formula & symmetry & method & result \\
\hline
orthorhombic Ca$_2$Pd$_3$In$_5$ intermetallic & Cmc2$_1$ & DFT (r2SCAN) & average Bader charge of Ca 1.38 e; average Bader charge of Pd -1.08 e; average Bader charge of In 0.10 e \\
monoclinic BaBr$_2$EuI$_2$ & P2/c & r2SCAN+rVV10 & average Bader charge of Ba 1.55 e; average Bader charge of Eu 1.52 e; average Bader charge of I -0.74 e; average Bader charge of Br -0.80 e \\
Na5P3O10 & C2/c & DFT (r2SCAN) & average Bader charge of Na 0.90 e; average Bader charge of P 3.85 e; average Bader charge of O -1.60 e \\
monoclinic BrCd$_3$I$_2$P & Pm & r2SCAN+rVV10 & average Bader charge of Cd 0.75 e; average Bader charge of P -0.81 e; average Bader charge of I -0.44 e; average Bader charge of Br -0.58 e \\
orthorhombic Cl$_6$Cs$_3$I & Pbam & r2SCAN+rVV10 & average Bader charge of Cs 0.87 e; average Bader charge of I 1.09 e; average Bader charge of Cl -0.62 e \\
tetragonal TaNb$_2$Mo intermetallic & P4/mmm & DFT (r2SCAN) & average Bader charge of Ta -0.09 e; average Bader charge of Nb 0.33 e; average Bader charge of Mo -0.58 e \\
tetragonal YRhSn$_3$ intermetallic & I4mm & DFT (r2SCAN) & average Bader charge of Y 1.68 e; average Bader charge of Rh -1.15 e; average Bader charge of Sn -0.18 e \\
monoclinic C$_8$H$_4$N$_{16}$O$_2$ & P2$_1$/c & r2SCAN+rVV10 & average Bader charge of C 1.22 e; average Bader charge of H 0.35 e; average Bader charge of O -0.35 e; average Bader charge of N -0.66 e \\
orthorhombic Bi$_3$S$_6$Sb & Cmc2$_1$ & r2SCAN+rVV10 & average Bader charge of Bi 1.40 e; average Bader charge of Sb 1.26 e; average Bader charge of S -0.91 e \\
tetragonal Ca$_4$CoO$_{14}$Si$_4$Zn & P$\bar{4}$ & r2SCAN+U & average Bader charge of Ca 1.66 e; average Bader charge of Zn 1.35 e; average Bader charge of Co 1.38 e; average Bader charge of Si 3.30 e; average Bader charge of O -1.61 e \\
orthorhombic MoRh$_5$Pt$_6$ intermetallic & Immm & DFT (r2SCAN) & average Bader charge of Mo 1.26 e; average Bader charge of Rh 0.11 e; average Bader charge of Pt -0.30 e \\
orthorhombic ScCrMn intermetallic & Amm2 & DFT (r2SCAN) & average Bader charge of Sc 1.42 e; average Bader charge of Cr -0.65 e; average Bader charge of Mn -0.77 e \\
orthorhombic Ti$_2$TaNb$_2$B$_6$ (titanium tantalum niobium boride) & Cmmm & DFT (r2SCAN) & average Bader charge of Ti 1.36 e; average Bader charge of Ta 1.55 e; average Bader charge of Nb 0.96 e; average Bader charge of B -1.03 e \\
orthorhombic CaV$_3$O$_7$ (calcium vanadium oxide) & Pnma & r2SCAN+U & average Bader charge of Ca 1.66 e; average Bader charge of V 2.11 e; average Bader charge of O -1.14 e \\
PdVSe4 & Cm & r2SCAN+rVV10 & average Bader charge of Pd 0.24 e; average Bader charge of V 1.42 e; average Bader charge of Se -0.41 e \\
triclinic Sr$_2$WN$_3$ (strontium tungsten nitride) & P$\bar{1}$ & DFT (r2SCAN) & average Bader charge of Sr 1.51 e; average Bader charge of W 1.91 e; average Bader charge of N -1.64 e \\
monoclinic Y$_8$RuGa$_2$ intermetallic & C2/m & DFT (r2SCAN) & average Bader charge of Y 1.08 e; average Bader charge of Ru -3.44 e; average Bader charge of Ga -2.51 e \\
BaMoO3 & P4/mmm & r2SCAN+U & average Bader charge of Ba 1.58 e; average Bader charge of Mo 2.30 e; average Bader charge of O -1.29 e \\
Mn3FeRh4 & Pmmm & DFT (r2SCAN) & average Bader charge of Mn 0.82 e; average Bader charge of Fe 0.71 e; average Bader charge of Rh -0.79 e \\
MgCo2(PO4)2 & P21/c & r2SCAN+U & average Bader charge of Mg 1.79 e; average Bader charge of Co 1.44 e; average Bader charge of P 3.89 e; average Bader charge of O -1.56 e \\
triclinic C$_{14}$H$_{10}$FN$_3$O & P$\bar{1}$ & r2SCAN+rVV10 & average Bader charge of C 0.23 e; average Bader charge of H 0.16 e; average Bader charge of O -1.24 e; average Bader charge of N -0.94 e; average Bader charge of F -0.70 e \\
Sm2USe5 & Pnma & r2SCAN+rVV10 & average Bader charge of Sm 1.87 e; average Bader charge of U 1.97 e; average Bader charge of Se -1.14 e \\
Ru2Ga & I4/mmm & DFT (r2SCAN) & average Bader charge of Ru -0.16 e; average Bader charge of Ga 0.33 e \\
orthorhombic InSn$_2$Bi intermetallic & Pmmn & r2SCAN+rVV10 & average Bader charge of In 0.21 e; average Bader charge of Sn -0.01 e; average Bader charge of Bi -0.19 e \\
Ni2CuIn & I4/mmm & DFT (r2SCAN) & average Bader charge of Ni -0.21 e; average Bader charge of Cu -0.05 e; average Bader charge of In 0.47 e \\
CeAg2HgCl8 & P2/m & r2SCAN+rVV10 & average Bader charge of Ag 0.69 e; average Bader charge of Ce 2.19 e; average Bader charge of Hg 0.93 e; average Bader charge of Cl -0.56 e \\
monoclinic Zn$_3$V$_9$O$_{16}$ (zinc vanadium oxide) & C2 & r2SCAN+U & average Bader charge of Zn 1.34 e; average Bader charge of V 1.89 e; average Bader charge of O -1.31 e \\
monoclinic BrCdHSe & C2/m & r2SCAN+rVV10 & average Bader charge of Cd 0.91 e; average Bader charge of H -0.07 e; average Bader charge of Se -0.27 e; average Bader charge of Br -0.57 e \\
YPt2Al & Pnma & DFT (r2SCAN) & average Bader charge of Y 1.81 e; average Bader charge of Pt -1.88 e; average Bader charge of Al 1.94 e \\
tetragonal Ti$_5$Mo$_4$In intermetallic & P4/mmm & DFT (r2SCAN) & average Bader charge of Ti 1.08 e; average Bader charge of Mo -1.14 e; average Bader charge of In -0.82 e \\
tetragonal Ta$_3$VMo$_4$ intermetallic & P4/mmm & DFT (r2SCAN) & average Bader charge of Ta 0.55 e; average Bader charge of V 0.67 e; average Bader charge of Mo -0.58 e \\
tetragonal Ca$_2$ScPd$_5$Zn$_2$ intermetallic & P4/mbm & DFT (r2SCAN) & average Bader charge of Ca 1.39 e; average Bader charge of Sc 1.62 e; average Bader charge of Pd -0.95 e; average Bader charge of Zn 0.17 e \\